Relaxed structures from a DFT study of the aqueous cleavage of the Si-B bond of SiF3-BH3⁻ (a cluster model of boron-doped silicon) by water; 3 further explicit waters

They can include metastable forms and fragments. Learned potentials proposed many of the starting structures.

The reactants' complex (1 B, 3 F, 11 H, 4 O and 1 Si atoms, charge -1, singlet), relaxed in B3LYP-D4 in a continuum of water:
20
pbc="F F F"
F 0.836 -0.87 1.632
Si 1.443 -1.561 0.275
F 1.951 -0.227 -0.533
F 2.867 -2.119 0.843
B 0.319 -2.838 -0.684
O -1.874 0.227 -0.975
O -1.515 0.888 1.681
O -0.297 3.222 0.861
O 0.254 1.923 -1.521
H 0.049 -3.74 0.107
H -0.702 -2.277 -1.075
H 0.98 -3.257 -1.632
H -1.522 -0.676 -1.067
H -1.136 0.813 -1.274
H -1.73 0.608 0.756
H -0.777 0.307 1.928
H -0.724 2.424 1.263
H 0.476 3.402 1.417
H 0.967 1.299 -1.306
H 0.136 2.453 -0.695

The products' complex (1 B, 3 F, 11 H, 4 O and 1 Si atoms, charge -1, singlet), relaxed in B3LYP-D4 in a continuum of water:
20
pbc="F F F"
F -1.258 2.376 -0.93
Si -0.758 1.081 -1.887
F -0.232 -0.207 -2.872
F -0.952 2.002 -3.229
B 1.988 -1.876 1.031
O -2.034 0.171 -1.288
O -1.913 0.082 1.468
O 0.528 0.779 1.491
O 0.721 1.098 -1.069
H 2.421 -1.232 0.068
H 1.979 -1.148 2.048
H 2.729 -2.833 1.284
H 1.344 0.411 -1.353
H 0.837 -2.265 0.797
H 0.658 0.983 0.497
H -2.083 -0.727 -1.647
H -0.472 0.496 1.577
H 1.089 -0.04 1.668
H -2.503 0.749 1.853
H -2.088 0.102 0.494

The products' complex (1 B, 3 F, 11 H, 4 O and 1 Si atoms, charge -1, singlet), relaxed in B3LYP-D4 in a continuum of water:
20
pbc="F F F"
F 1.035 -0.732 3.641
Si -0.219 -0.254 2.705
F 0.312 1.349 2.797
F -0.678 -1.851 2.47
B 0.15 0.201 -3.129
O 0.053 -0.159 1.009
O -0.289 -1.947 -0.733
O 0.851 1.816 -0.347
O -1.679 0.09 3.405
H -0.852 0.344 -2.421
H 0.641 -0.927 -2.959
H 1.011 1.047 -2.835
H -1.786 1.015 3.674
H -0.148 0.334 -4.321
H 0.376 0.691 0.507
H -0.097 -0.943 0.341
H 0.782 1.503 -1.281
H 0.245 2.573 -0.289
H -0.064 -1.482 -1.575
H 0.356 -2.669 -0.657

An intermediate (1 B, 3 F, 11 H, 4 O and 1 Si atoms, charge -1, singlet), relaxed in B3LYP-D4 in a continuum of water:
20
pbc="F F F"
F 1.308 3.049 0.244
Si 0.547 1.584 0.512
F 1.204 1.117 -1.121
F -0.26 2.353 1.888
B 1.358 0.068 1.534
O 0.53 -0.935 -2.604
O -1.571 -0.809 -1.137
O -0.876 -2.176 0.929
O -1.007 1.507 -0.262
H 1.764 -0.837 0.798
H 2.296 0.497 2.22
H 0.507 -0.383 2.32
H 0.417 -0.654 -3.525
H 0.891 -0.145 -2.123
H -0.812 -0.96 -1.809
H -1.357 -1.403 -0.329
H -1.588 -2.295 1.577
H -0.234 -1.565 1.36
H -1.41 0.162 -0.799
H -1.707 1.827 0.329

An intermediate (1 B, 3 F, 11 H, 4 O and 1 Si atoms, charge -1, singlet), relaxed in B3LYP-D4 in a continuum of water:
20
pbc="F F F"
F -0.485 1.019 -2.242
Si -0.024 1.367 -0.669
F -1.572 1.768 -0.254
F 0.557 1.913 0.814
B 1.372 2.8 -1.56
O 0.247 -0.242 -0.332
O -0.926 -3.171 1.845
O -1.631 -2.182 -0.619
O 0.933 -1.165 2.143
H 0.187 3.051 -1.231
H 1.439 2.918 -2.764
H 2.088 3.475 -0.853
H 0.545 -0.461 0.586
H 1.623 1.598 -1.295
H -1.696 -3.114 2.43
H -0.951 -1.461 -0.623
H -1.39 -2.763 -1.356
H -1.255 -2.883 0.956
H 0.681 -0.578 2.872
H 0.259 -1.89 2.15
